DFT results

formula  symmetry  system  method  remark  vertical hole photoionization energy of the defect in charge state +2 [eV]
monoclinic HfO2  -  defect pair of N substituting for O and a vacancy on the O sublattice, first O site 4-coordinate by Hf, mean 2.20 Å, second O site 3-coordinate by Hf, mean 2.08 Å, spin-only moments 1 μB (charge +2) and 0 μB (charge +1), charge +2 in a higher-lying local minimum  r²SCAN  one charge is never the lowest (negative U); the host also self-traps holes; such energies were too low in their lab check  1.32
HfZrO4  Pc  Fe substituting for Hf, total spin moment of 4 μB in the +2 charge state and 5 μB in the +1 charge state, with a metastable structure in the +1 charge state  r²SCAN  the same atoms are lower as another defect; a lower electronic state was found; the host also self-traps holes; such energies were too low in their lab check  1.67